Nb on one N site 2.1 Å below the TiN(100) surface was studied in BEEF-vdW on rescaled rev-vdW-DF2 geometries (remark: the same calculation in rev-vdW-DF2 missed its lab check on pure metals; metastable, as a structure with a displaced host atom lies over 1 eV lower), where its Nb-for-N substitution energy vs. solid Nb (Nb source) and NH3(g) less 3/2 H2 (N sink) equals 10.65 eV and its ΔE_seg (this site minus the equivalent site at 4.3 Å depth) equals 0.31 eV.

A Cl atom (in Cl3Ti; bonded to Ti, and to La of the surface; accepting 2 H bonds from O; one of 2 alike) of the adsorbed product of the step O-H* + TiCl4 → O-TiCl3* + HCl on hydroxylated hexagonal La2O3(0001) surface at a coverage of 10.0 OH nm⁻² (adsorption density 0.83 nm⁻²) was studied in HSE06 ΔSCF on r²SCAN+rVV10 geometries (remark: its lab check passed, but had no case like this; one of several forms of this termination; the surface is metastable, as it has a lower form; the product may have lower forms; a little less sure, as it converged slowly), where its Cl 2p3/2 BE (vs. E_vac of the adsorbate-free surface, one-point calibration to experiment) equals 202.07 eV.

Te on Si's site next to Te on Si's site in diamond cubic Si [Fd-3m] (charge +1, spin 1/2, about C3v symmetry, nucleus: Si with 4 Si at 2.35 to 2.36 Å, 4.49 Å from the atom with the most spin, mean of 3 alike) was studied in PBEsol on HSE06 geometries (remark: probably depends on the cell's size), where its site spin magnetisation (Voronoi-cell integration) equals 0.004 electrons.

Within TASK on r²SCAN geometries, InP (F-43m) with Sb on 1.56% of the P sites (3.1×10²⁰ cm⁻³) (periodic array of neutral dopants, at the undoped r2SCAN+rVV10 lattice, no spin-orbit coupling) (remark: not checked against measurements) is found to have a VBM shift upon doping, with host-core alignment of 0.045 eV, a spectral weight retained by the valence band edge of 95 %, an antimony character of the valence band edge of 5.7 %, a doping-induced conduction band edge shift (aligned at the host cores) of 0.013 eV, a conduction-band-edge spectral weight after doping of 98 % and an antimony character of the conduction band edge of 0.4 %.

Within harmonic transition-state theory on r²SCAN+rVV10//rev-vdW-DF2, the reaction Si(CH3)2(N(C(CH3)(NCH(CH3)2))(CH(CH3)2))* → Si(CH3)(N(C(CH3)(NCH(CH3)2))(CH(CH3)2))* + CH3* on Co(0001) (remark: the same calculation in rev-vdW-DF2 missed its lab check on barriers; its magnetic state may differ from rev-vdW-DF2's) is found to have a log10 k_f(200 °C) in s⁻¹ of 2.5, a log10 k_f(300 °C) in s⁻¹ of 4.2, a log10 k_f(400 °C) in s⁻¹ of 5.3 and a base-10 logarithm of the per-site reverse rate constant in s⁻¹ at 300 °C and unit coverages of 1.9.

Within optB86b-vdW on r²SCAN geometries, vacancy-assisted bismuth migration in Zr [P6_3/mmc, No. 194] (on the Zr sublattice, in a pair with one Zr vacancy) (remark: not checked against measurements) is found to have an E_m in the (001) plane of 0.72 eV, an upper bound on the migration barrier for three-dimensional diffusion of 0.88 eV, a highest saddle-point energy for solute jumps, relative to the most stable solute–vacancy pair of 0.72 eV and a solute–vacancy binding energy (positive = attractive) of 0.26 eV.

gaseous MnCp(CO)(OH2) (name: aqua(carbonyl)(cyclopentadienyl)manganese) was studied in B2GP-PLYP-D3(BJ)//ωB97X-D3(BJ) (remark: not checked against measurements; spin-contaminated), where its vertical detachment energy of the anion (weakly bound fragments) equals 1.19 eV.

Those unreacted Ge-H bonds that were held in place (2 per cell) around the step O-H* + MoO2Cl2 → O-MoO2Cl* + HCl on Si0.5Ge0.5(100), with OH on each dimer's Si and H on its Ge, on alternate sides of the row (cell area 1.2 nm²) was studied in finite-field PBEsol (remark: not checked against measurements; one random arrangement of the alloy; the product may have lower forms; each bond is taken as a local mode), where its post-reaction IR intensity summed over their stretching modes, with the field perpendicular to the surface equals 31 km/mol.

Within HSE06, a complex of a titanium dopant on a hafnium site and a boron dopant on a silicon site in zircon-type HfSiO4 (charge 0, spin 1/2, about Cs symmetry, nucleus: O with 1 Si at 1.64 Å, 1 Ti at 2.02 Å and 1 Hf at 2.31 Å, 2.84 Å from the atom with the most spin, mean of 2 alike) (remark: a lower, rearranged state exists) is found to have an isotropic ¹⁷O hyperfine constant A_iso of -3.81 MHz, an axial component of the ¹⁷O hyperfine tensor, (A∥ − A_iso)/2 of -3.02 MHz, an oxygen-17 quadrupole coupling constant (QCC) of -3.44 MHz, an asymmetry parameter η of 0.64, a site spin magnetisation (Voronoi-cell integration) of 0.016 electrons and a s-projected spin magnetization within the atom's PAW sphere of 0.001 electrons.

Within optB88-vdW//rev-vdW-DF2, the conversion of adsorbed SiH4 to adsorbed SiH3 plus adsorbed hydrogen on Ir(111) covered beforehand by 1.9 hfac per nm² (1.61 nm² cell, hfac: hexafluoroacetylacetonate) (remark: not checked against measurements; it may split as it lands; a bond is so stretched that an adsorbate may be little more than its pieces; an adsorbed state may be short-lived) is found to have a reaction energy with each species adsorbed separately of -1.57 eV.

Within HSE06 on r²SCAN geometries, a Ga atom (bonded to 4 O; 2.75 Å from the defect) at an O vacancy holding two H (charge +2; as one H on metal and a hydroxyl; the missing O was bonded to 2 Ga and 1 Zn; nearest metals Ga at 1.7 Å, Zn at 2.0 Å, Ga at 2.9 Å, Zn at 3.0 Å and Ga at 3.3 Å) in non-crystalline Ga-Zn oxide of metal composition Ga:Zn = 1:5 (remark: such values missed their lab check; a learned potential made the glass) is found to have a C_Q(⁷¹Ga) of 25.3 MHz.

non-polar orthorhombic (Pbcn) HfO2 with N on 3.12% of the anion sites and H on 3.12% of the anion sites (variable-cell relaxation to zero stress, Hf32O60N2H2 supercell) was studied in r²SCAN+rVV10, where its effective coordination number of Hf equals 5.8, its average bond distance of Hf to its bonded neighbors equals 2.081 angstrom, its effective coordination number of O equals 2.9, its average bond distance of O to its bonded neighbors equals 2.080 angstrom, its effective coordination number of H equals 2.9 and its average bond distance of H to its bonded neighbors equals 2.205 angstrom.

PtAl2 [Fm-3m, No. 225] (fluorite-type structure, at 4 GPa hydrostatic pressure, shear on (001) along [110] with other stresses relaxed, stress and strain relative to the pressurized state) was studied in r2SCAN (remark: past the first instability in r2SCAN), where its true (Cauchy) shear stress when sheared by 10.5% equals 5.00 GPa, its true (Cauchy) shear stress when sheared by 14% equals 6.26 GPa, its true (Cauchy) shear stress when sheared by 17.5% equals 7.11 GPa, its true (Cauchy) shear stress when sheared by 21% equals 7.89 GPa, its true (Cauchy) shear stress when sheared by 24.5% equals 8.83 GPa and its true (Cauchy) shear stress when sheared by 28% equals 9.72 GPa.

the gas-phase adduct of MoBr4 with SiH2Cl2 preceding the silylation step that forms Mo(SiHCl2)Br3 and HBr (on the triplet surface) was studied in ωB97X-D3(BJ), where its entropy change from the isolated reactants at 298 K and 1 bar equals -149.9 J/(mol K), its Mo–Cl distance for the extra bond between the two reactants equals 2.71 angstrom, its MBO(Mo–Cl) for the additional bond between reactants 1 and 2 equals 0.35, its q_Hirshfeld (first reactant fragment) equals -0.10 e and its net unpaired spin population on the atoms from the first reactant equals 1.98.

Within DD-PBE0 on HSE06 geometries, C on O's site next to Ti on Hf's site in monoclinic HfO2 [P21/c] (charge +1, spin 1/2, on the O site with 3 Hf at a mean 2.08 Å, about C1 symmetry, nucleus: Hf with 7 O at 2.02 to 2.34 Å, 3.12 Å from the atom with the most spin) (remark: hardly checked against measurements for such a metal; this charge is never the stable one; the isotropic part lacks core polarization) is found to have an isotropic component of the ¹⁷⁷Hf hyperfine tensor of 17.9 MHz and a ¹⁷⁷Hf anisotropic hyperfine parameter b (A∥ = a + 2b) of 2.17 MHz.

the dissociation of adsorbed AlH(CH3)2 into adsorbed AlH(CH3) and CH3 on Al-terminated Al3Ta(110) with 7.2 preadsorbed Br atoms per nm² (surface cell area 1.4 nm²) was studied in harmonic transition-state theory on r²SCAN+rVV10//rev-vdW-DF2 (remark: the same calculation in rev-vdW-DF2 missed its lab check on clean surfaces' barriers; the surface itself rearranges; the layer rearranges into a lower form than its reference; the layer has a lower arrangement that the search missed; counts from the reactant's rearranged layer; the top may be too high, as its layer is in a higher form than the reactant's; may include a further rebuilding of the surface), where its log10 k_f(200 °C) in s⁻¹ equals 8.0, its log10 k_f(300 °C) in s⁻¹ equals 8.6 and its log10 k_f(400 °C) in s⁻¹ equals 9.0.

Within transition-state theory with Eckart tunneling on ωB97M-V//ωB97X-D3(BJ), the gas-phase ligand exchange Rh(acac)(cod) + SiCl4 → Rh(cod)Cl + SiCl3OC(CH3)(CHC(CH3)(O)) (acac: acetylacetonate, cod: 1,5-cyclooctadiene) (remark: not checked against measurements) is found to have a log10 of the reaction efficiency k/k_coll at 100 °C in the high-pressure limit of -11.5, a log10 of the reaction efficiency k/k_coll at 200 °C in the high-pressure limit of -10.4, a log10 of the reaction efficiency k/k_coll at 300 °C in the high-pressure limit of -9.7 and a log10 of the reaction efficiency k/k_coll at 400 °C in the high-pressure limit of -9.2.

gaseous SnMe3(Me-amd) (name: (N,N'-dimethylacetamidinato)trimethyltin) was studied in G0W0@ωB97X-D3(BJ)//ωB97X-D3(BJ) (remark: not checked against measurements), where its negative of the energy of occupied level 2 relative to vacuum, counted from the highest, degenerate levels grouped equals 8.9 eV, its negative of the energy of occupied level 3 relative to vacuum, counted from the highest, degenerate levels grouped equals 9.9 eV, its negative of the energy of occupied level 4 relative to vacuum, counted from the highest, degenerate levels grouped equals 9.9 eV, its negative of the energy of occupied level 5 relative to vacuum, counted from the highest, degenerate levels grouped equals 11.0 eV, its negative of the energy of occupied level 6 relative to vacuum, counted from the highest, degenerate levels grouped equals 11.5 eV and its negative of the energy of occupied level 7 relative to vacuum, counted from the highest, degenerate levels grouped equals 13.2 eV.

The ligand transfer F* + BCl3 → Cl* + BFCl2, which hands Cl to a top Sc atom (originally bonded to 6 F) on ScF3 (100) facet at its site of sixfold coordination (1.62 nm² surface cell) was studied in transition-state theory on ωB97M-V//r²SCAN+rVV10 (remark: r2SCAN+rVV10 missed its lab check on barriers; the products lie above the transition state), where its log10 of the unimolecular rate constant in s⁻¹ at 150 °C, adsorbed state to transition state equals 9.6, its log10 of the unimolecular rate constant in s⁻¹ at 250 °C, adsorbed state to transition state equals 10.2 and its log10 of the unimolecular rate constant in s⁻¹ at 350 °C, adsorbed state to transition state equals 10.7.

Within B3LYP-D4/C-PCM, the first transition state in the aqueous cleavage of the Si-O bond of SiF-O at a corner of the prism Si6O9, on the edge between its two triangles, whose other corners bear H (a cluster model of SiO2) by HF2⁻ (3 further explicit waters, etchant at 1 mol/L, associative path; at this point: Si-F forms) is found to have a Si(central)–O(leaving) bond length of 1.629 angstrom, a modulus of the imaginary frequency ω_i of 131 cm-1, a Si-F distance (forming bond) of 2.299 angstrom and an angle between the forming bond and the leaving-group bond of 81 deg.

polar orthorhombic (Pca21) Hf0.5Zr0.5O2 with Y on 6.25% of the cation sites and Ta on 6.25% of the cation sites ((001) epitaxial film, 0% biaxial strain, alloy modeled by one Hf14Zr14Y2Ta2O64 SQS, polarization reversal of 32 formula units along the lowest path found without constraints) was studied in LDA (remark: not checked against measurements), where its energy barrier to polarisation reversal, ΔE_b equals 35.9 meV per formula unit.

Within rev-vdW-DF2//r²SCAN+rVV10, the etch step (*Ge)2(*GeH)Ge(SH) + HF(g) + H2O(g) → (*Ge)(*GeH)GeF(SH) + *GeH + H2O(g) (HF breaking the Ge-Ge back bond, with H2O as the proton's relay) on SH/H-terminated Ge(100)-(2×1), one SH and one H per dimer, with the SH groups all on one side of the row (initial-state site: d(Ge–S) = 2.26 Å, d(Ge–Ge) = 2.45, 2.46, 2.50 Å, cell area 1.28 nm²) (remark: not checked against measurements) is found to have a total adsorption energy of both molecules before reaction, negative if bound of -0.99 eV, a reaction energy from the separated reactants to the separated products of 0.43 eV, an overall reaction energy at the most favorable site found, separated reactants to separated products of 0.23 eV and a final-state energy before desorption, relative to the separated reactants of 0.00 eV.

An O atom (bonded to 1 In, 1 Ga and 3 Zn; to 1 In, 1 Ga and 2 Zn without the defect; 3.19 Å from the defect) at an O vacancy (charge +2; the missing O was bonded to 4 In; nearest metals In at 2.3 Å, In at 2.4 Å, In at 2.4 Å, Zn at 2.8 Å and In at 3.3 Å) in amorphous mixed oxide of indium, gallium and zinc in the atomic proportions 1:1:2 was studied in r2SCAN (remark: not checked against measurements; a learned potential made the glass; includes a lasting rearrangement of the glass; without the cell's charged background, about 0.2 eV higher per unit of positive charge; with the core hole its sign may differ), where its initial-state O 1s binding energy relative to the average for oxygen in the defect-free film equals 0.37 eV and its ΔE_B(O 1s, initial state) with respect to the same site in the defect-free cell equals 0.20 eV.

Within HSE06 on r²SCAN geometries, a Ga atom (bonded to 4 O; to 5 O without the defect; 2.43 Å from the defect) at an O vacancy (charge 0; the missing O was bonded to 2 Ga and 1 Zn; nearest metals Ga at 1.3 Å, Zn at 1.8 Å, Ga at 2.4 Å, Ga at 2.9 Å and Zn at 3.5 Å) in non-crystalline Ga-Zn oxide of metal composition Ga:Zn = 5:1 (remark: such values missed their lab check; a learned potential made the glass; the sign means little, as η is near 1) is found to have a C_Q(⁷¹Ga) of -17.3 MHz.